Computed values

r2SCAN+rVV10 predicts that half-Heusler MgCuBi in F-43m has a calculated band gap Eg of 0.0 eV.
DFT-r2SCAN gives alpha-sodium metavanadate a net magnetization of 0.0 μB per atom.
DFT-r2SCAN gives Os2SbS3 in C2/m a mass density of 9.49 g/cc, a formation energy with respect to competing phases of 70 meV atom⁻¹, a cohesive energy Ec of 4.95 eV/atom and a total density of states (TDOS) at EF of 0.08 per eV per atom.
Experimentally, MnS (alabandite, Fm-3m) has a formation enthalpy of -49 kcal/mol (298 K). DFT-r2SCAN predicts that rambergite (manganese sulfide) has a formation energy per atom of -1.1 eV/atom.
QSGW with the vertex predicts that ZrOSe in P3m1, no. 156 has a quasiparticle band gap from QSGW including vertex corrections of 1.67 eV and a lowest direct QP bandgap (QSGW incl. vertex correction) of 2.42 eV.
r2SCAN+U predicts that Ba2La2Mn4O11 in Cmmm, no. 65 has a mass density of 6.40 g/cc and a formation energy with respect to competing phases of -23 meV atom⁻¹.
DFT-r2SCAN predicts that Ce2RhPt4Si3 in P4/nmm, no. 129 has a mass density of 11.55 g/cc, a formation energy with respect to competing phases of -18 meV atom⁻¹, a cohesive energy Ec of 6.18 eV/atom and a total density of states (TDOS) at EF of 0.86 per eV per atom.
r2SCAN+rVV10 gives YbMg2Sb2 in P-3m1, no. 164 a formation energy per atom of -0.8 eV/atom.
DFT-r2SCAN gives WCr6Pt in Pm-3, no. 200 (ISPIN = 1) a formation energy per atom of 0.3 eV/atom.
Experiment gives CeSi2 (I41/amd) a formation enthalpy of -50 kcal/mol, or -0.723 eV/atom (298 K). BEEF-vdW predicts that cerium disilicide (CeSi2) in I41/amd, no. 141 has a formation energy per atom of -0.6 eV/atom.
DFT-HSE06 gives Rb2La2ZnS5 in P3m1 a calculated band gap Eg of 3.2 eV.
r2SCAN+rVV10 predicts that LiCaBi in Pnma, no. 62 has a mass density of 5.53 g/cc and a cohesive energy Ec of 3.10 eV/atom.
DFT-PBE gives Cs2SrVI6 in P21/c, no. 14 a largest atom-resolved magnetic moment of 2.64 μ_B, a μ_0M_s of 0.00 T and an energy of the lowest non-ferromagnetic order relative to the ferromagnetic state of -1 meV per magnetic atom.
DFT-r2SCAN predicts that Fe4Co3Al in R-3m, no. 166 has a formation energy per atom of -0.2 eV/atom.
DFT-r2SCAN gives MnZnGe2As4 in Pmc21, no. 26 a largest atom-resolved magnetic moment of 4.02 μ_B, a μ_0M_s of 0.00 T and an energy of the lowest non-ferromagnetic order relative to the ferromagnetic state of -141.6 meV per magnetic atom.
r2SCAN+U predicts that GaMoO3 in R32, no. 155 has a largest atom-resolved magnetic moment of 1.70 μ_B and a μ_0M_s of 0.00 T.